Calculated properties

We ran HSE06 on ZnMg3N2O [P4/mmm, tetragonal] and found that its cell volume per atom is 11.1 Å³/atom. When InPdF6 [P2_1/c, monoclinic] is calculated with PET-MAD-S 1.6 (machine-learned potential), the cell volume per atom is 13.6 Å³/atom.